Computed values

compound; space group; case; functional; result
Heusler ScPd2Sn; -; titanium substituting for scandium (TiSc), 1 out of 8; r²SCAN; "lattice constant a 6.528 angstrom; mean dopant-site bond length (CN = 8) 2.712 angstrom; relative change in volume per atom -0.533 %"
Ga5 Ru1 Y1; P4/mmm; neutral helium interstitial (He_i), 28-atom host supercell; HISS; near-Fermi-level density of states (DOS, window half-width ≈ 0.4 eV) 0.269 states/eV per atom